First-principles data

With rev-vdW-DF2, we obtain for adsorbed BN on Ru(0001) a shortest bond from adsorbate B to surface Ru of 2.09 Å, a shortest bond from adsorbate N to surface Ru of 2.13 Å and a B-N bond length within the adsorbate of 1.40 Å.
Calculations on BN adsorbed at the Ru/Si-terminated (110) face of CsCl-type RuSi with rev-vdW-DF2 (remark: the surface itself rearranges) yield a shortest bond from adsorbate B to surface Ru of 1.98 Å, a shortest bond from adsorbate B to surface Si of 2.44 Å, a shortest bond from adsorbate N to surface Si of 1.72 Å and a B-N bond length within the adsorbate of 1.34 Å.
With vdW-DF2, we obtain for BH3 adsorbed on bare RuAl(110) (coverage 1.00 per nm², intact) (remark: partly dissociated, with a bond stretched by over 18%) a shortest bond from adsorbate B to surface Ru of 2.29 Å.